First-principles data

ThPd3 (Pm-3m), (211) surface by r2SCAN meta-GGA → work function 3.80 eV
Fe$_{3}$Co$_{7}$ (P4/mmm), (110)-oriented surface by r2SCAN meta-GGA → work function 4.89 eV